First-principles data

crystal & case & theory & remark & relative energy of substitutional C, referenced to the most stable C state there [eV] \\
\hline
diffusion of C along the Rh(111)–Ti(0001) coincidence boundary & near-coincidence match 16:13, rotated through 13.9°, Ti layer strained in plane by 1.6% and 1.6% & DFT-PBEsol & the same calculation in r2SCAN missed its lab check; an idealized interface; metastable, as the host can rebuild around the defect & 1.47 \\